First-principles data

With GW (G0W0@PBE), we obtain for ordered Ge<sub>0.5</sub>Si<sub>0.5</sub>O<sub>2</sub> (space group Cmmm) (shear strain of +1.12% between the [001] and [100] directions) a calculated bandgap of 5.56 eV.